Crystal  System  Functional  Remark  (3+/+) CTL above the VBM [eV]
interstitially incorporated Al in amorphous La2Hf2O7  averaged over the lowest-energy site in each cell  HSE06 on r2SCAN geometries  not checked against measurements; a learned potential made the glass; charge or spin leaves the guest in some cells; a charge between them is left out, as it didn't stay on the guest  4.26